r2SCAN+rVV10 with HSE06 band edges gives dysprosium at the silver position in BaAgTeF (P4/nmm) a zero phonon line (hole capture at charge +1) of 1.62 eV, a relaxation energy (hole capture at charge +1) of 0.55 eV, a mean phonon energy (hole capture at charge +1) of 12 meV, a lower bound on the Huang Rhys factor (hole capture at charge +1) of 45.6, a classical barrier to nonradiative capture (hole capture at charge +1) of 0.51 eV and an emission peak if radiative (hole capture at charge +1) of 1.06 eV.

r2SCAN with HSE06 band edges gives H in an interstitial position (H(i)) in In3PO4 (P63, no. 173) a zero phonon line (hole capture at charge 0) of 0.64 eV and a relaxation energy (hole capture at charge 0) of 0.72 eV.

r2SCAN with HSE06 band edges predicts that H in an interstitial position (H(i)) in 8H-zinc sulfide has a zero phonon line (hole capture at charge -1) of 1.73 eV, a relaxation energy (hole capture at charge -1) of 0.75 eV, a mean phonon energy (hole capture at charge -1) of 22 meV, a lower bound on the Huang Rhys factor (hole capture at charge -1) of 33.9, a classical barrier to nonradiative capture (hole capture at charge -1) of 0.32 eV and an emission peak if radiative (hole capture at charge -1) of 0.98 eV.

r2SCAN with HSE06 band edges gives a substitutional Zr impurity at the Dy site (Zr(Dy)) in DyRbO2 (R-3m, no. 166) (remark: further charges may be stable) a zero phonon line (hole capture at charge 0) of 4.54 eV, a relaxation energy (hole capture at charge 0) of 0.95 eV, a mean phonon energy (hole capture at charge 0) of 59 meV, a lower bound on the Huang Rhys factor (hole capture at charge 0) of 16.2, a classical barrier to nonradiative capture (hole capture at charge 0) of 3.42 eV and an emission peak if radiative (hole capture at charge 0) of 3.60 eV.